{"formula": "tetragonal CsK2TeF", "sg": "P4/mmm, no. 123", "xc": "r²SCAN+rVV10 shifted to the HSE06 gap", "onset of direct absorption at 1 per μm [eV]": 3.04, "calculated onset above band gap [eV]": 0.16, "onset of direct absorption at 10 per μm [eV]": 3.63, "direct absorption at 589 nm [per μm]": 0.00, "efficiency of an ideal solar cell 0.5 μm thick by direct absorption [%]": 4.4}
{"formula": "monoclinic thallium uranium chloride TlUCl6", "sg": "C2/m, no. 12", "xc": "r²SCAN+rVV10 shifted to the HSE06 gap", "onset of direct absorption at 1 per μm [eV]": 4.38, "calculated onset above band gap [eV]": 0.95, "onset of direct absorption at 10 per μm [eV]": 4.66, "direct absorption at 589 nm [per μm]": 0.00, "efficiency of an ideal solar cell 0.5 μm thick by direct absorption [%]": 0.0}
{"formula": "tetragonal barium calcium lead fluoride Ba2CaPbF8", "sg": "I4/mmm, no. 139", "xc": "r²SCAN shifted to the HSE06 gap", "onset of direct absorption at 1 per μm [eV]": 6.85, "calculated onset above band gap [eV]": 0.69, "onset of direct absorption at 10 per μm [eV]": 6.85, "direct absorption at 589 nm [per μm]": 0.00, "efficiency of an ideal solar cell 0.5 μm thick by direct absorption [%]": 0.0}
{"formula": "triclinic C22H15ClN2", "sg": "P-1, no. 2", "xc": "r²SCAN+rVV10 shifted to the HSE06 gap", "onset of direct absorption at 1 per μm [eV]": 3.42, "calculated onset above band gap [eV]": 0.04, "onset of direct absorption at 10 per μm [eV]": 3.47, "direct absorption at 589 nm [per μm]": 0.00, "efficiency of an ideal solar cell 0.5 μm thick by direct absorption [%]": 1.6}